First-principles data

PaCl3 [No. 63] / r²SCAN+rVV10 / mean atoms-in-molecules (AIM) charge on Pa: 2.11 e / mean atoms-in-molecules (AIM) charge on Cl: -0.70 e
Pt6RhCo [No. 123] / r2SCAN meta-GGA / mean atoms-in-molecules (AIM) charge on Co: 0.77 e / mean atoms-in-molecules (AIM) charge on Rh: 0.30 e / mean atoms-in-molecules (AIM) charge on Pt: -0.18 e
NpCe2Ca3N6 [No. 12] / r2SCAN meta-GGA / mean atoms-in-molecules (AIM) charge on Ca: 1.46 e / mean atoms-in-molecules (AIM) charge on Ce: 1.97 e / mean atoms-in-molecules (AIM) charge on Np: 2.10 e / mean atoms-in-molecules (AIM) charge on N: -1.74 e
Rb3EuV2O8 [P-3m1] / r2SCAN meta-GGA / mean atoms-in-molecules (AIM) charge on Rb: 0.87 e / mean atoms-in-molecules (AIM) charge on Eu: 2.15 e / mean atoms-in-molecules (AIM) charge on V: 2.23 e / mean atoms-in-molecules (AIM) charge on O: -1.15 e
C37H28O4 [No. 82] / r²SCAN+rVV10 / mean atoms-in-molecules (AIM) charge on C: 0.08 e / mean atoms-in-molecules (AIM) charge on H: 0.07 e
FePbKOF6 [No. 11] / r²SCAN+U / mean atoms-in-molecules (AIM) charge on K: 0.90 e / mean atoms-in-molecules (AIM) charge on Pb: 1.65 e / mean atoms-in-molecules (AIM) charge on Fe: 2.14 e / mean atoms-in-molecules (AIM) charge on O: -0.01 e / mean atoms-in-molecules (AIM) charge on F: -0.78 e
V3TeBr4Cl3 [No. 1] / r²SCAN+U+rVV10 / mean atoms-in-molecules (AIM) charge on V: 1.55 e / mean atoms-in-molecules (AIM) charge on Te: -0.52 e / mean atoms-in-molecules (AIM) charge on Br: -0.56 e / mean atoms-in-molecules (AIM) charge on Cl: -0.63 e
CoRb3O2 [No. 62] / r2SCAN meta-GGA / mean atoms-in-molecules (AIM) charge on Rb: 0.78 e / mean atoms-in-molecules (AIM) charge on Co: 0.32 e / mean atoms-in-molecules (AIM) charge on O: -1.33 e
Ga2Rh4CoMn [No. 123] / r2SCAN meta-GGA / mean atoms-in-molecules (AIM) charge on Mn: 0.86 e / mean atoms-in-molecules (AIM) charge on Co: 0.50 e / mean atoms-in-molecules (AIM) charge on Rh: -0.63 e / mean atoms-in-molecules (AIM) charge on Ga: 0.57 e
PaMgTl2Se4 [No. 10] / r²SCAN+rVV10 / mean atoms-in-molecules (AIM) charge on Tl: 0.56 e / mean atoms-in-molecules (AIM) charge on Mg: 1.68 e / mean atoms-in-molecules (AIM) charge on Pa: 2.08 e / mean atoms-in-molecules (AIM) charge on Se: -1.22 e
VCe3Tl3Se8 [No. 166] / r²SCAN+rVV10 / mean atoms-in-molecules (AIM) charge on Tl: 0.58 e / mean atoms-in-molecules (AIM) charge on Ce: 1.81 e / mean atoms-in-molecules (AIM) charge on V: 1.46 e / mean atoms-in-molecules (AIM) charge on Se: -1.08 e
TiCrLi2Se4 [No. 10] / r2SCAN meta-GGA / mean atoms-in-molecules (AIM) charge on Li: 0.90 e / mean atoms-in-molecules (AIM) charge on Cr: 1.27 e / mean atoms-in-molecules (AIM) charge on Ti: 1.64 e / mean atoms-in-molecules (AIM) charge on Se: -1.18 e